Calculated properties

crystal	space group	system	functional	remark	surface energy [J/m²]
Hf4GeC2Bi	P-6m2	(11-20) surface, 8.3 Å film	HISS	doubtful: it includes the strain energy of another functional's geometry	1.92
hexagonal Hf2CSi	P6_3/mmc	(11-20) surface, 6.5 Å film	LDA	doubtful: it includes the strain energy of another functional's geometry	2.58
α-vanadium pentoxide	-	(100) surface, 7.1 Å film	PBEsol	-	0.46
orthorhombic CrPdAs	Pnma	(010) surface, 7.5 Å film	HSE06	doubtful: it includes the strain energy of another functional's geometry	1.16
VIr5	Cmmm	(100) surface, 7.6 Å film	PET-MAD-S 1.6 (machine-learned potential)	-	3.20
tetragonal Hf5MoRu4	P4/mmm	(101) surface, 12.6 Å film	PBEsol	-	3.01
orthorhombic V5Au	Cmmm	(100) surface, 4.4 Å film	HISS	doubtful: it includes the strain energy of another functional's geometry	2.43
SrMg2F6	P-31m	(11-20) surface, 5.2 Å film	PET-MAD-S 1.6+D3(BJ) (machine-learned potential)	-	0.79
monoclinic Ca3Co4Ga2	C2/m	(001) surface, 7.7 Å film	PET-OMat-S (machine-learned potential)	-	0.98
Pd5Se	C2/m	(100) surface, 3.8 Å film	LDA	doubtful: it includes the strain energy of another functional's geometry	1.96
FeCu2Al4	R-3m	(0001) surface, 13.2 Å film	SevenNet-0 (machine-learned potential)	-	0.99
orthorhombic SrIn2Bi	Pmmn	(100) surface, 4.9 Å film	r²SCAN	-	0.39
tetragonal BaIr2Sn2	I4/mmm	(101) surface, 4.2 Å film	TM	doubtful: it includes the strain energy of another functional's geometry	1.10
RhPd5	Cmmm	(010) surface, 5.8 Å film	optB88-vdW	doubtful: it includes the strain energy of another functional's geometry	1.78
orthorhombic ErMnO3 (erbium manganite)	Pnma	(100) surface, 8.2 Å film	PBEsol	doubtful	1.11
GdBiO4	P21/c	(001) surface, 7.7 Å film	r²SCAN	-	1.17
AlB2-type HfB2	P6/mmm	(10-11) surface, 19.2 Å film	HSE03	doubtful: it includes the strain energy of another functional's geometry	3.14
NiCu	C2/m	(001) surface, 15.4 Å film	LDA	doubtful: it includes the strain energy of another functional's geometry	2.99
FrLiZnPo2	I-4m2	(100) surface, 9.1 Å film	PBEsol	-	0.29
monoclinic CaAg2ZnF8	C2/m	(010) surface, 10.3 Å film	vdW-DF3-opt2	doubtful: it includes the strain energy of another functional's geometry	0.40
InGa2AlS6	C2/c	(001) surface, 9.3 Å film	HSE06	-	0.42
ScAuSi	P-6m2	(11-20) surface, 6.3 Å film	LDA	doubtful: it includes the strain energy of another functional's geometry	1.80
CaLa5Au6	Immm	(100) surface, 7.9 Å film	PBEsol	-	0.83
tetragonal MgZn2Al2	I4/mmm	(100) surface, 9.7 Å film	HSE06	doubtful: it includes the strain energy of another functional's geometry	1.05